First-principles data

formula	case	theory	remark	result
substitutional defect As_Se in an unsupported 1T-PtSe₂ sheet one monolayer thick	-	r²SCAN+rVV10	not checked against measurements	formation energy when neutral (from solid As and solid Se) 1.05 eV
Cl substituting for Si at the coincidence interface of B20 CoSi(001) with bcc Ta(110)	substituting on the most compressed Si site, one solute atom per 1.15 nm², matched at 6:15 surface cells, rotated by 1°, Ta strained by 2.7% and -3.2%	DFT (r2SCAN)	not checked against measurements; an idealized interface, with no sites tried inside the Ta; the host has moments that may be an artifact; the interface was relaxed in a higher electronic state	segregation energy from a substitutional site in bulk CoSi (negative if bound) -0.55 eV
fcc Ag(111) with one adsorbed Ag atom per cell	117 Å² surface cell	DFT (r2SCAN)	not checked against measurements	fraction of reflected electrons that keep their in-plane wavevector 0.79; fraction of electrons reflected into another band 0.00
a-HfO₂ (6.7 OH/nm²)	inhibitor layer of benzaldehyde (bound by benzaldehyde → benzaldehyde*), supercell area of 1.19 nm²	r²SCAN+rVV10	this method missed its lab check on layers' densities and losses; one more molecule would fit; one patch of a glass that a learned potential made; this layer may not form	saturation coverage (until sites run out or further molecules gain over 0.5 eV less than the first) 0.8 molecules per nm²